Simulation summary

r2SCAN+rVV10 run on Sr8ON4 (F-43m), (210) surface finished: surface energy σ = 0.65 J m⁻²
r2SCAN+rVV10 run on hexagonal Tl3Zr4Te5(0001) surface (#187) finished: surface energy σ = 0.44 J m⁻²